Simulation summary

## Gd3NiAg2 [P4/mmm]
DFT-PBEsol results
mean density of states in a window of roughly ±0.2 eV centred on EF: 0.965 states/eV per atom
spin polarization near the Fermi level: -10.51 %
Hill shear modulus: 23.83 GPa
VRH-averaged elastic modulus E: 64.55 GPa
elastic stiffness constant C11: 96.34 GPa
elastic stiffness constant C12: 59.65 GPa

## Sc2SiSe [R-3m]
r²SCAN-L results
formation enthalpy: -1.26 eV/atom

## AgGa2SbSe2 [I-4m2]
DFT-PBEsol results
mean density of states in a window of roughly ±0.2 eV centred on EF: 0.062 states/eV per atom
Hill shear modulus: 21.02 GPa
VRH-averaged elastic modulus E: 56.01 GPa
elastic stiffness constant C11: 89.33 GPa
elastic stiffness constant C12: 30.47 GPa
elastic stiffness constant C13: 46.52 GPa

## HfNiZn2 [F-43m]
DFT-PBEsol results
lowest zone-center optical phonon frequency (negative if imaginary): 143.4 1/cm

## BaIn2 [P63/mmc]
MACE-MPA-0 (machine-learned potential) results
formation enthalpy: -0.46 eV/atom

## TaW3Mo4 [Pmmm], +1.5% biaxial strain in the (100) plane, other dimensions held
DFT-PBEsol results
mean density of states in a window of roughly ±0.2 eV centred on EF: 0.545 states/eV per atom
strain energy per atom: 14.93 meV atom⁻¹
average in-plane stress (tensile positive): 9.614 GPa

## Cs2SrRuO6 [Fm-3m]
DFT-PBEsol results
formation enthalpy: -1.53 eV/atom

## HfTaRh2 [P-1]
DFT (r2SCAN) results
formation enthalpy: -0.67 eV/atom

## Ag2RbPS4 [I-42m]
hybrid DFT (HSE06) results
remark: doubtful: it includes the strain energy of another functional's geometry
formation enthalpy: -0.57 eV/atom

## Ba3Ti2O7 [Fmm2], -2.25% uniaxial strain along [010], other dimensions held
r²SCAN+D3(BJ)+SOC results
strain energy per atom: 5.380 meV atom⁻¹
uniaxial stress (+ tensile, − compressive): -5.652 GPa

## KSrBi [F-43m]
DFT (r2SCAN) results
lowest zone-center optical phonon frequency (negative if imaginary): 93.41 1/cm
lattice thermal conductivity at 300 K, averaged over x, y and z: 2.622 W m-1 K-1
average κL at 300 K (isotopically pure): 2.631 W m-1 K-1

## NbOsSb [F-43m]
MACE-MPA-0 (machine-learned potential) results
formation enthalpy: -0.21 eV/atom